Within AM05, rocksalt TiN(001) surface in Fm-3m, No. 225 (8.4 Å slab) is found to have a density of states within about 0.2 eV of the Fermi level of 0.534 states/eV per atom.

CuNiTe2 in P-3m1, No. 164 was studied in PBE, where its density of states within about 0.2 eV of the Fermi level equals 0.604 states/eV per atom, its mean Fermi velocity equals 6.053 10⁵ m/s, its shear modulus (Hill average) equals 28.27 GPa, its Young's modulus (Hill average) equals 76.42 GPa, its elastic constant C11 equals 131.8 GPa and its elastic constant C12 equals 72.67 GPa.

SnSeTe(11-20) surface in P3m1, No. 156 (10.3 Å slab) was studied in PBEsol, where its density of states within about 0.2 eV of the Fermi level equals 0.450 states/eV per atom.

Within r2SCAN, the (110) surface of Ta in Im-3m (13.9 Å film) is found to have a density of states within about 0.2 eV of the Fermi level of 1.189 states/eV per atom.

MgAg2(001) surface in Cmcm, No. 63 (7.1 Å slab) was studied in PBE, where its density of states within about 0.2 eV of the Fermi level equals 0.354 states/eV per atom.

NbAl in Cmmm, No. 65 was studied in r²SCAN+rVV10, where its density of states within about 0.2 eV of the Fermi level equals 0.419 states/eV per atom.

Within PBE, HfZr2N3(110) surface in I4/mmm, No. 139 (9.2 Å slab) is found to have a density of states within about 0.2 eV of the Fermi level of 0.410 states/eV per atom.

Mn2Al5(100) surface in P4/mbm, No. 127 (13.2 Å slab) was studied in PBE, where its density of states within about 0.2 eV of the Fermi level equals 0.567 states/eV per atom, its spin polarisation near the Fermi level equals -27.18 % and its largest spin moment on one atom equals 2.757 μB.

Within vdW-DF-cx, the (0001) surface of Ag in R-3m (21.3 Å film) is found to have a density of states within about 0.2 eV of the Fermi level of 0.296 states/eV per atom.

rocksalt HfN(001) surface (9.0 Å slab) was studied in PBEsol, where its density of states within about 0.2 eV of the Fermi level equals 0.447 states/eV per atom.

Within PBEsol, Mg2ZnSi2 in P2/c is found to have a density of states within about 0.2 eV of the Fermi level of 0.258 states/eV per atom.

Within BLYP, L11 NiCu(11-20) surface (7.4 Å slab) is found to have a density of states within about 0.2 eV of the Fermi level of 0.991 states/eV per atom, a spin polarisation near the Fermi level of -60.96 % and a largest spin moment on one atom of 0.549 μB.